Computed values

With r2SCAN+rVV10 with HSE06 band edges, we obtain for Hᵢ in Ba₂GeAs₂ [#14] (Δμ at the growth limit of lowest defect ΔHf) an E_form (EF at midgap) of 1.29 eV.
Calculations on Va_Hf in Hf₃GeO₈ [#215] (Δμ at the growth limit of lowest defect ΔHf) with r2SCAN with HSE06 band edges yield a defect formation energy of the +2 charge state for EF at the valence band edge of 5.25 eV, a defect formation energy of the +1 charge state for EF at the valence band edge of 6.33 eV, a defect formation energy of the -1 charge state for EF at the valence band edge of 8.63 eV and a defect formation energy of the -4 charge state for EF at the valence band edge of 14.10 eV.
Calculations on W_Si in zinc-blende GeSi (Δμ at the growth limit of lowest defect ΔHf) with r2SCAN with HSE06 band edges (remark: further charges may be stable) yield a defect formation energy of the -1 charge state for EF at the valence band edge of 5.59 eV and a defect formation energy of the -2 charge state for EF at the valence band edge of 7.03 eV.
Calculations on SrNi₂P₄(001) surface [#70] (a half-occupied layer of Sr termination above 2 P) with DFT-r2SCAN yield a WF of 3.16 eV.
With DFT-r2SCAN, we obtain for Ti₂Mn₂CoIrSi₂(001) surface [#115] (MnIr termination above TiSi and, on the other side, TiSi termination above MnCo) an average surface energy of the two slab faces of 3.17 J/m2 and a mean tensile surface stress τ (in-plane average) of 4.5 N/m.
With DFT-r2SCAN, we obtain for Ti₃ZnO(010) surface [#63] (2 Zn termination above 2 Ti and, on the other side, 2 Ti termination above Ti) an average surface energy of the two slab faces of 2.28 J/m2 and a mean tensile surface stress τ (in-plane average) of 2.9 N/m.
With DD-RSH-CAM, we obtain for Va_Te in MgHg₂Te₃ [#9] (crystallographic site 4a located at 0.37, 0.08, 0.13) (remark: further charges may be stable) a (+2/0) charge transition level above the VBM of 0.79 eV and a (+2/0) charge transition level below the CBM of 0.56 eV.
With DFT-r2SCAN, we obtain for a single barium impurity atom in cubic V₃Si (remark: it replaces Si; with a chemical potential of -1.87 eV for the replaced atom) a solution energy E_sol (elemental solute reference) of 4.82 eV.
Calculations on neutral Va_Ta in T2-phase Ta₅GeB₂ (4c site (0, 0, 0), under Ta-rich conditions) with DFT-r2SCAN yield a formation energy of 2.85 eV.
Calculations on the (100) face of chondrodite (Mg₅Si₂O₈F₂) (Mg termination above F, from the bulk band edges) with DFT-r2SCAN yield a valence band maximum below the vacuum level of 6.47 eV.
With DFT-HSE06, we obtain for rutile SnO₂(101) surface (O termination above Sn, from the bulk band edges) a valence band maximum below the vacuum level of 8.63 eV. In the lab, SnO2 (P42/mnm) shows an ionisation energy of 7.9 eV.
With DFT-HSE06, we obtain for the (001) surface of Na3(HSO4)(SO4) [P21/c] (ending in O over Na (out of NaO), O (out of NaO) and SO, from the bulk band edges) a valence band maximum below the vacuum level of 7.46 eV.
With DFT-HSE06, we obtain for BaTi₂O₅(100) surface [#12] (O termination above TiO, from the bulk band edges) a valence band maximum below the vacuum level of 6.77 eV.
Calculations on Va_N in C₁₁H₁₃ClN₂O₂ [#4] (Wyckoff 2a, (x, y, z) = (0.15, 0.18, 0.61), μi fixed by the compound's decomposition products) with r2SCAN+rVV10 with HSE06 band edges yield an E_form (EF at midgap) of 2.67 eV.
Calculations on Ca₃GeN₃(0001) surface [#148] (3 Ca termination above GeN₃) with DFT-r2SCAN yield a computed surface gap of 0.00 eV.
With r2SCAN with HSE06 band edges, we obtain for Va_Al in chalcopyrite GaAlN₂ (Δμ at the growth limit of lowest defect ΔHf) a defect formation energy of the +3 charge state for EF at the valence band edge of 4.55 eV, a defect formation energy of the +2 charge state for EF at the valence band edge of 5.68 eV, a defect formation energy of the -2 charge state for EF at the valence band edge of 11.80 eV and a defect formation energy of the -3 charge state for EF at the valence band edge of 15.02 eV.
Calculations on Eu_Tm in Ba₂TmNbO₆ [#225] (Δμ at the growth limit of lowest defect ΔHf) with r2SCAN with HSE06 band edges yield an E_form (EF at midgap) of 0.13 eV.
With DFT-r2SCAN, we obtain for a single silicon impurity atom in FeAl [#123] (remark: it replaces Al; with a chemical potential of -0.29 eV for the replaced atom) a solution energy E_sol (elemental solute reference) of -0.32 eV.
Calculations on the (Li_Zn–Va_Se) defect complex in ZnSe with DFT-r2SCAN yield a metastable (+1/0) charge transition level above the VBM of 1.75 eV and a metastable (0/-1) charge transition level above the VBM of 0.86 eV.
With DFT-r2SCAN, we obtain for Co₂₁Ge₂B₆(111) surface [#225] (3 Co termination above 3 Co and 3 B) a Δz of surface Co (positive away from the slab center) of -0.04 Å.
Calculations on Al_Ge in Cu₂CdGeTeS₃ [#8] (Δμ at the growth limit of lowest defect ΔHf) with r2SCAN with HSE06 band edges yield an E_form (EF at midgap) of 0.61 eV.
With r2SCAN with HSE06 band edges, we obtain for K_Ba in BaAl₄O₇ [#31] (Δμ at the growth limit of lowest defect ΔHf) (remark: further charges may be stable) an E_form (EF at midgap) of 0.25 eV.
Calculations on Hf_Dy in cubic Dy₂O₃ (Wyckoff 24d, x = 0.28, y = 0, z = 0.25, optimal growth conditions for forming this defect) with r2SCAN with HSE06 band edges yield a defect formation energy of the +1 charge state for EF at the valence band edge of -4.46 eV.
With r2SCAN+U, we obtain for CaCrP₂O₇(100) surface [#2] (O termination above O, O and Ca) a filled surface-state position with respect to the VB maximum of 0.42 eV, an onset of empty surface states below the bulk CB edge of 0.92 eV and a mean in-plane tensile surface stress of 2.4 N/m.